According to rVV10, monoclinic SbAs3S2Se4 in Cm, monoclinic has a me* of 0.35 m₀.
At the rMGGAC level, cubic Li3TaS4 in P-43m, cubic (remark: doubtful) shows a me* of 1.96 m₀.
At the r2SCAN level, tetragonal Ba3GaO4F in I4/mcm, tetragonal (remark: doubtful) shows a me* of 0.43 m₀.
At the r2SCAN level, Na3InI3Cl3 in P1 shows a me* of 0.74 m₀.
According to LDA, tetragonal BaGaAlS4 in P4/nbm, tetragonal has a me* of 0.40 m₀.
At the PBEsol+U level, CuNO3 in R-3c (remark: doubtful) shows a me* of 2.22 m₀.
According to LDA, CaZnP in C2/m (remark: doubtful) has a me* of 1.41 m₀.
According to r2SCAN, beta-CuAlO2 has a me* of 0.55 m₀.
At the revTPSS level, Sc2Te3 in P21/m shows a me* of 0.59 m₀.
According to WC, tetragonal Ba2MgS2Cl2 in I4/mmm, tetragonal has a me* of 0.83 m₀.
At the r²SCAN+rVV10+SOC level, monoclinic HgPb2I2Cl2 in Cm, monoclinic shows a me* of 0.27 m₀.
According to LDA, monoclinic PbZn3Hg2S5Se in Cm, monoclinic has a me* of 0.16 m₀.
According to HSEsol, trigonal Pb2SnS2Se in P3m1, trigonal (remark: doubtful: the gap is so narrow that the bands may be inverted) has a me* of 0.13 m₀.
According to r²SCAN-L, tetragonal CsRb3Te2 in P-4m2, tetragonal has a me* of 0.33 m₀.
According to r2SCAN, triclinic Sn3Pb5O12 in P1, triclinic has a me* of 2.08 m₀.
According to r²SCAN-L, monoclinic LiAuP2 in C2/m, monoclinic has a me* of 0.23 m₀.